{"formula": "moly disulfide", "case": "free-standing 2D crystal", "xc": "Stillinger-Weber (force field)", "average in-plane Young's modulus of the sheet [N/m]": 97.71}
{"formula": "H2MgO2", "case": "sheet", "xc": "SevenNet-l3i5 (machine-learned potential)", "average in-plane Young's modulus of the sheet [N/m]": 67.75}
{"formula": "InAlSSe", "case": "free-standing 2D crystal", "xc": "PBEsol", "average in-plane Young's modulus of the sheet [N/m]": 63.29}
{"formula": "Ga2SSe", "case": "free-standing 2D crystal", "xc": "PET-MAD-S 1.6 (machine-learned potential)", "average in-plane Young's modulus of the sheet [N/m]": 78.58}
{"formula": "boron nitride", "case": "free-standing 2D crystal", "xc": "PET-OMat-S (machine-learned potential)", "average in-plane Young's modulus of the sheet [N/m]": 270.9}
{"formula": "BaSr3F4I4", "case": "free-standing 2D crystal", "xc": "PBEsol", "average in-plane Young's modulus of the sheet [N/m]": 45.78}
{"formula": "carbon", "case": "free-standing 2D crystal", "xc": "PBE", "remark": "doubtful: the k-mesh, or the interpolation on it, may be too coarse", "average in-plane Young's modulus of the sheet [N/m]": 241.6}
{"formula": "B2PN", "case": "free-standing 2D crystal", "xc": "GFN1-xTB (tight binding)", "average in-plane Young's modulus of the sheet [N/m]": 166.9}
{"formula": "B4P3N", "case": "free-standing 2D crystal", "xc": "GFN1-xTB (tight binding)", "average in-plane Young's modulus of the sheet [N/m]": 143.1}
{"formula": "W3Te5Se", "case": "free-standing 2D crystal", "xc": "r2SCAN", "average in-plane Young's modulus of the sheet [N/m]": 95.44}
{"formula": "stannic selenide", "case": "free-standing 2D crystal", "xc": "LDA", "average in-plane Young's modulus of the sheet [N/m]": 63.11}
{"formula": "HfZrSnS6", "case": "free-standing 2D crystal", "xc": "PBEsol", "average in-plane Young's modulus of the sheet [N/m]": 66.76}
{"formula": "Mo3Se5S", "case": "free-standing 2D crystal", "xc": "PET-MAD-S 1.6 (machine-learned potential)", "average in-plane Young's modulus of the sheet [N/m]": 102.9}
{"formula": "PbSnSeS", "case": "free-standing 2D crystal", "xc": "PBEsol", "average in-plane Young's modulus of the sheet [N/m]": 52.02}
{"formula": "hafnium(IV) selenide", "case": "free-standing 2D crystal", "xc": "PET-MAD-S 1.6 (machine-learned potential)", "average in-plane Young's modulus of the sheet [N/m]": 62.33}
{"formula": "AlGa5Se3S3", "case": "sheet", "xc": "PET-OMat-S (machine-learned potential)", "average in-plane Young's modulus of the sheet [N/m]": 68.45}
{"formula": "B6P5N", "case": "free-standing 2D crystal", "xc": "PBE", "average in-plane Young's modulus of the sheet [N/m]": 145.7}
{"formula": "Al6TeSe3S2", "case": "free-standing 2D crystal", "xc": "PBEsol", "average in-plane Young's modulus of the sheet [N/m]": 71.09}
{"formula": "AlBN2", "case": "free-standing 2D crystal", "xc": "PET-OMat-S (machine-learned potential)", "average in-plane Young's modulus of the sheet [N/m]": 145.1}
{"formula": "vanadium trichloride", "case": "free-standing 2D crystal", "xc": "PBE", "average in-plane Young's modulus of the sheet [N/m]": 24.89, "largest local magnetic moment (spin contribution) [μ_B]": 2.040}
{"formula": "In3Ga3Se2STe3", "case": "free-standing 2D crystal", "xc": "r2SCAN", "average in-plane Young's modulus of the sheet [N/m]": 53.84}
{"formula": "Al2BN3", "case": "sheet", "xc": "PBEsol", "average in-plane Young's modulus of the sheet [N/m]": 147.9}
{"formula": "Al3BP4", "case": "free-standing 2D crystal", "xc": "PBEsol", "average in-plane Young's modulus of the sheet [N/m]": 69.02}
{"formula": "SnSeS", "case": "sheet", "xc": "r2SCAN+D3(BJ)-ATM", "average in-plane Young's modulus of the sheet [N/m]": 70.37}